First-principles data

indium gallium zinc oxide (ZnInGaO<sub>4</sub>) [R3m], oxygen vacancies, ordered structure, O site coordinated by 1 Ga and 3 Zn, +2 charge state, electron-phonon scattering neglected, directionally averaged
functional: PBEsol (partly with r2SCAN force constants) + T-matrix and Boltzmann transport
remark: the same calculation in r2SCAN missed its lab check on dopants that give free carriers; the defect's scattering is probably a little low; the real, disordered material conducts heat much less well; a lower structure may have been missed; this charge state may not be the stable one
lattice heat conductivity for 1 × 10¹⁷ defects per cubic centimetre at room temperature: 23.2 W/(m·K)
k<sub>L</sub> (300 K, defect conc. 1e18 cm⁻³): 23.1 W/(m·K)
lattice thermal conductivity κ<sub>l</sub> (300 K, 1e19 defects/cm³): 22.0 W/(m·K)
lattice thermal conductivity at room temperature for a defect concentration of 1 × 10²⁰ cm⁻³: 17.3 W/(m·K)
lattice thermal conductivity at room temperature for a defect concentration of 1 × 10²¹ cm⁻³: 9.30 W/(m·K)

4H-SiC [P63mc], O on C's site, 4H polytype, hexagonal (h) C site, neutral, O relaxed off the site, averaged over directions
functional: HSE06 (partly with r2SCAN force constants) + T-matrix and Boltzmann transport
remark: the same calculation in r2SCAN missed its lab check; rough, as it's largely extrapolated to long waves; from a small supercell, whose images affect the defect strongly
lattice thermal conductivity at room temperature for a defect concentration of 1 × 10²¹ cm⁻³: 56.1 W/(m·K)

zinc-blende InAs [F-43m], interstitial Cu, charge +1, no free-carrier scattering
functional: PBEsol (partly with r2SCAN force constants) + T-matrix and Boltzmann transport
remark: the same calculation in r2SCAN missed its lab check on dopants that give free carriers; the defect's scattering is probably a little low; the host's gap nearly or wholly closes in this functional
lattice heat conductivity for 1 × 10¹⁷ defects per cubic centimetre at room temperature: 20.8 W/(m·K)
k<sub>L</sub> (300 K, defect conc. 1e18 cm⁻³): 20.6 W/(m·K)
lattice thermal conductivity κ<sub>l</sub> (300 K, 1e19 defects/cm³): 18.9 W/(m·K)
lattice thermal conductivity at room temperature for a defect concentration of 1 × 10²⁰ cm⁻³: 13.2 W/(m·K)
lattice thermal conductivity at room temperature for a defect concentration of 1 × 10²¹ cm⁻³: 6.76 W/(m·K)

magnesia (MgO), P<sub>O</sub> center, uncharged, spin moment 1 μ<sub>B</sub> per defect, 1e20 defects per cm³
functional: PBEsol (partly with r2SCAN force constants) + T-matrix and Boltzmann transport
remark: the same calculation in r2SCAN missed its lab check; leaves out scattering by the defect's spin or reorientation; the change in the bonds probably reaches beyond the atoms calculated; sensitive to a small gap between the defect's levels
phonon thermal conductivity k<sub>ph</sub> at room temperature for a Casimir length of 20 nm: 14.2 W/(m·K)
phonon thermal conductivity k<sub>ph</sub> at room temperature for a Casimir length of 100 nm: 20.3 W/(m·K)
phonon thermal conductivity k<sub>ph</sub> at room temperature for a Casimir length of 1000 nm: 25.8 W/(m·K)

zinc(II) oxide (ZnO), As<sub>Zn</sub> center, defects of charge +1 at 1×10²⁰ cm⁻³, no scattering by free electrons or holes, mean over crystal directions
functional: PBEsol (partly with r2SCAN force constants) + T-matrix and Boltzmann transport
remark: the same calculation in r2SCAN missed its lab check on dopants that give free carriers; the defect's scattering is probably a little low; rough, as an atom is too loosely held to be harmonic; rough, as it relaxed to another structure than r2SCAN's; that move may be an artifact of one k-point
phonon thermal conductivity at room temperature with defect-induced force-constant changes but no mass difference: 17.6 W/(m·K)

BN [F-43m], Ta on B's site, charge +2, no free-carrier scattering, 1e20 defects/cm³
functional: HSE06 (partly with r2SCAN force constants) + T-matrix and Boltzmann transport
remark: the same calculation in r2SCAN missed its lab check on dopants that give free carriers; the defect's scattering is probably a little low; from a small supercell, whose images affect the defect strongly
phonon thermal conductivity at room temperature with defect-induced force-constant changes but no mass difference: 330 W/(m·K)

β-gallia [C2/m], B<sub>Ga</sub> center, 1 × 10²⁰ neutral defects per cm³, boron relaxed away from the tetrahedral gallium site, mean over crystal directions
functional: PBEsol (partly with r2SCAN force constants) + T-matrix and Boltzmann transport
remark: the same calculation in r2SCAN missed its lab check
lattice thermal conductivity at room temperature with defect scattering from the mass difference only: 16.2 W/(m·K)
phonon thermal conductivity at room temperature with defect-induced force-constant changes but no mass difference: 14.1 W/(m·K)

beta-silicon nitride, Ta<sub>Si</sub> center, defects of charge +1 at 1×10²⁰ cm⁻³, no scattering by free electrons or holes, mean over crystal directions
functional: PBEsol (partly with r2SCAN force constants) + T-matrix and Boltzmann transport
remark: the same calculation in r2SCAN missed its lab check on dopants that give free carriers; the defect's scattering is probably a little low; this method makes the pure crystal's conductivity far too high
phonon thermal conductivity at room temperature with defect-induced force-constant changes but no mass difference: 94.9 W/(m·K)

alpha-Al2O3 [R-3c], Mo on Al's site, charge +3, no free-carrier scattering, averaged over directions
functional: PBEsol (partly with r2SCAN force constants) + T-matrix and Boltzmann transport
remark: the same calculation in r2SCAN missed its lab check on dopants that give free carriers; the defect's scattering is probably a little low; may not be converged in the phonon mesh
lattice heat conductivity for 1 × 10¹⁷ defects per cubic centimetre at room temperature: 36.4 W/(m·K)
k<sub>L</sub> (300 K, defect conc. 1e18 cm⁻³): 36.2 W/(m·K)
lattice thermal conductivity κ<sub>l</sub> (300 K, 1e19 defects/cm³): 34.1 W/(m·K)
lattice thermal conductivity at room temperature for a defect concentration of 1 × 10²⁰ cm⁻³: 24.4 W/(m·K)
lattice thermal conductivity at room temperature for a defect concentration of 1 × 10²¹ cm⁻³: 11.3 W/(m·K)

cubic boron arsenide [F-43m], Al<sub>B</sub> center, charge state q = 0
functional: HSE06 (partly with r2SCAN force constants) + T-matrix and Boltzmann transport
remark: the same calculation in r2SCAN missed its lab check
lattice heat conductivity for 1 × 10¹⁷ defects per cubic centimetre at room temperature: 1590 W/(m·K)
k<sub>L</sub> (300 K, defect conc. 1e18 cm⁻³): 1350 W/(m·K)
lattice thermal conductivity κ<sub>l</sub> (300 K, 1e19 defects/cm³): 658 W/(m·K)
lattice thermal conductivity at room temperature for a defect concentration of 1 × 10²⁰ cm⁻³: 201 W/(m·K)
lattice thermal conductivity at room temperature for a defect concentration of 1 × 10²¹ cm⁻³: 73.6 W/(m·K)

m-hafnium dioxide, Ti<sub>Hf</sub> center, charge state 0, orientational average
functional: PBEsol (partly with r2SCAN force constants) + T-matrix and Boltzmann transport
remark: the same calculation in r2SCAN missed its lab check; the host's anharmonic force constants fit less well than usual
lattice heat conductivity for 1 × 10¹⁷ defects per cubic centimetre at room temperature: 13.1 W/(m·K)
k<sub>L</sub> (300 K, defect conc. 1e18 cm⁻³): 13.1 W/(m·K)
lattice thermal conductivity κ<sub>l</sub> (300 K, 1e19 defects/cm³): 13.0 W/(m·K)
lattice thermal conductivity at room temperature for a defect concentration of 1 × 10²⁰ cm⁻³: 12.3 W/(m·K)
lattice thermal conductivity at room temperature for a defect concentration of 1 × 10²¹ cm⁻³: 8.66 W/(m·K)

zinc-blende boron phosphide, Cr<sub>B</sub> center, charge q = 0, 2S = 3
functional: r2SCAN + T-matrix and Boltzmann transport
remark: this method missed its lab check; leaves out scattering by the defect's spin or reorientation; rough, as it's largely extrapolated to long waves; rough, as its electronic state depends on the k-points
lattice thermal conductivity at room temperature for a defect concentration of 1 × 10²¹ cm⁻³: 20.7 W/(m·K)